Computed values

## Sn2PtS3Se3 in No. 156, under uniaxial strain of -1.2% in the [0001] direction
mTASK results
computed lowest direct bandgap: 1.913 eV

## Ga3Al2BAs6 in No. 156, +0.8% biaxial strain parallel to (0001)
CAM-B3LYP results
computed lowest direct bandgap: 3.252 eV
strain energy: 1.616 meV/atom
mean in-plane stress σ_∥ (positive = tensile): 1.492 GPa

## davemaoite (CaSiO3) in No. 221, +2% [001] uniaxial strain, lateral dimensions fixed
WC results
computed lowest direct bandgap: 4.704 eV

## SrPbF6 in No. 148
HSE06 results
computed lowest direct bandgap: 6.237 eV
G_H: 16.88 GPa
Young's modulus (Voigt–Reuss–Hill average): 43.75 GPa
elastic modulus C11: 58.66 GPa
elastic modulus C12: 14.94 GPa
elastic modulus C13: 32.36 GPa

## AlBP2 in Pmn21, +2.25% uniaxial strain along [100], other dimensions held
LDA results
computed lowest direct bandgap: 0.569 eV

## PH2F3 in No. 63, at p = 2 GPa
r2SCAN+D3(BJ) results
remark: doubtful: it relaxed to a cell whose proportions differ from the given one's by over 8%
computed lowest direct bandgap: 7.346 eV

## Pb3Sn2S3Se2 in R3m, at 0.5 GPa
HSE06 results
remark: doubtful: the cells may differ in a second way, such as a distortion that only some of them made, so their differences needn't come from the stated change
computed lowest direct bandgap: 0.322 eV

## NaIn2I3 in No. 71, -4.5% biaxial strain parallel to (010), zero out-of-plane strain
PBE0+SOC results
computed lowest direct bandgap: 2.679 eV